Calculated properties

compound & symmetry & system & theory & remark & result \\
\hline
Li2HgSiS2Se2 & Fmm2 & - & revM11 & - & calculated E$_{g}$ 6.7 eV \\
monoclinic HfTa$_{2}$W$_{8}$ & C2/m, No. 12 & uniaxially strained by +1.5% along [001] & DFT-LDA & - & electronic density of states near the Fermi level (within about 0.4 eV) 0.516 states/eV per atom \\
monoclinic C$_{34}$H$_{22}$S$_{4}$ & C2/m, No. 12 & under 1.5 GPa pressure & rMGGAC & - & calculated E$_{g}$ 0.9 eV \\
hexagonal Mn$_{6}$NiAs$_{2}$ & P-62m, No. 189 & - & HSE & doubtful & average volume per atom 17 Å³ per atom \\